First-principles data

MgHg2CdTe4 (space group I-42m)
functional: r2SCAN+rVV10
K/μ: 3.16
longitudinal acoustic velocity: 3.06 km/s
shear-wave speed c_s: 1.44 km/s
v_m: 1.62 km/s
characteristic Debye temperature Θ: 149 K
amorphous limit of the lattice thermal conductivity: 0.31 W/(m K)

Y4GeSb2Se (space group No. 10)
functional: r2SCAN+rVV10
remark: metallic, and in good metals electrons carry most of the heat
K/μ: 1.60
longitudinal acoustic velocity: 4.72 km/s
shear-wave speed c_s: 2.76 km/s
v_m: 3.06 km/s
characteristic Debye temperature Θ: 303 K
amorphous limit of the lattice thermal conductivity: 0.63 W/(m K)

SrCa3GeSi3 (space group Pmm2)
functional: r²SCAN
remark: metallic, and in good metals electrons carry most of the heat
K/μ: 1.38
longitudinal acoustic velocity: 5.80 km/s
shear-wave speed c_s: 3.52 km/s
v_m: 3.89 km/s
characteristic Debye temperature Θ: 396 K
amorphous limit of the lattice thermal conductivity: 0.84 W/(m K)

MgCdSeS (space group P3m1)
functional: r2SCAN+rVV10
K/μ: 3.35
longitudinal acoustic velocity: 4.39 km/s
shear-wave speed c_s: 2.03 km/s
v_m: 2.29 km/s
characteristic Debye temperature Θ: 231 K
amorphous limit of the lattice thermal conductivity: 0.54 W/(m K)

AgIBr (space group No. 2)
functional: r2SCAN+rVV10
K/μ: 3.63
longitudinal acoustic velocity: 2.18 km/s
shear-wave speed c_s: 0.98 km/s
v_m: 1.10 km/s
characteristic Debye temperature Θ: 105 K
amorphous limit of the lattice thermal conductivity: 0.24 W/(m K)

CaFeSi2 (space group P21/m)
functional: r²SCAN
remark: metallic, and in good metals electrons carry most of the heat
K/μ: 1.35
longitudinal acoustic velocity: 6.86 km/s
shear-wave speed c_s: 4.19 km/s
v_m: 4.63 km/s
characteristic Debye temperature Θ: 534 K
amorphous limit of the lattice thermal conductivity: 1.3 W/(m K)

PtCu2Au8 (space group C2/m)
functional: r²SCAN
remark: metallic, and in good metals electrons carry most of the heat
K/μ: 6.39
longitudinal acoustic velocity: 3.36 km/s
shear-wave speed c_s: 1.21 km/s
v_m: 1.37 km/s
characteristic Debye temperature Θ: 161 K
amorphous limit of the lattice thermal conductivity: 0.50 W/(m K)

monoclinic K2TeCl6
functional: r2SCAN+rVV10
K/μ: 2.61
longitudinal acoustic velocity: 2.85 km/s
shear-wave speed c_s: 1.43 km/s
v_m: 1.61 km/s
characteristic Debye temperature Θ: 157 K
amorphous limit of the lattice thermal conductivity: 0.34 W/(m K)

Cs2ZrIBr5 (space group No. 107)
functional: r2SCAN+rVV10
K/μ: 1.82
longitudinal acoustic velocity: 2.38 km/s
shear-wave speed c_s: 1.34 km/s
v_m: 1.49 km/s
characteristic Debye temperature Θ: 134 K
amorphous limit of the lattice thermal conductivity: 0.26 W/(m K)

NbPd5P (space group No. 123)
functional: r²SCAN
remark: metallic, and in good metals electrons carry most of the heat
K/μ: 4.01
longitudinal acoustic velocity: 5.00 km/s
shear-wave speed c_s: 2.16 km/s
v_m: 2.44 km/s
characteristic Debye temperature Θ: 293 K
amorphous limit of the lattice thermal conductivity: 0.84 W/(m K)

cinnabar (HgS)
functional: r2SCAN+rVV10
K/μ: 1.72
longitudinal acoustic velocity: 2.34 km/s
shear-wave speed c_s: 1.34 km/s
v_m: 1.49 km/s
characteristic Debye temperature Θ: 154 K
amorphous limit of the lattice thermal conductivity: 0.34 W/(m K)
experiment: longitudinal speed of sound 2.4 km/s (cinnabar), transverse speed of sound 1.27 km/s (cinnabar); HgS (phase not stated): Debye temperature 152 K (calorimetric, extrapolated to 0 K)

C10H6Cl2N2S2 (space group No. 2)
functional: r2SCAN+rVV10
K/μ: 2.11
longitudinal acoustic velocity: 3.51 km/s
shear-wave speed c_s: 1.89 km/s
v_m: 2.11 km/s
characteristic Debye temperature Θ: 273 K
amorphous limit of the lattice thermal conductivity: 0.77 W/(m K)

C16H24Mn2N2O10 (space group No. 2)
functional: r2SCAN+rVV10
K/μ: 2.01
longitudinal acoustic velocity: 4.76 km/s
shear-wave speed c_s: 2.60 km/s
v_m: 2.90 km/s
characteristic Debye temperature Θ: 419 K
amorphous limit of the lattice thermal conductivity: 1.3 W/(m K)

Pd2ZrSb (space group P63/mmc)
functional: r²SCAN
remark: metallic, and in good metals electrons carry most of the heat
K/μ: 3.72
longitudinal acoustic velocity: 4.62 km/s
shear-wave speed c_s: 2.06 km/s
v_m: 2.32 km/s
characteristic Debye temperature Θ: 260 K
amorphous limit of the lattice thermal conductivity: 0.69 W/(m K)

CuFeAsO6 (space group C2/c)
functional: r2SCAN+U
K/μ: 2.21
longitudinal acoustic velocity: 6.40 km/s
shear-wave speed c_s: 3.40 km/s
v_m: 3.80 km/s
characteristic Debye temperature Θ: 529 K
amorphous limit of the lattice thermal conductivity: 1.6 W/(m K)

Gd3MnAlS7 (space group P63)
functional: r²SCAN
K/μ: 1.72
longitudinal acoustic velocity: 4.69 km/s
shear-wave speed c_s: 2.68 km/s
v_m: 2.98 km/s
characteristic Debye temperature Θ: 321 K
amorphous limit of the lattice thermal conductivity: 0.73 W/(m K)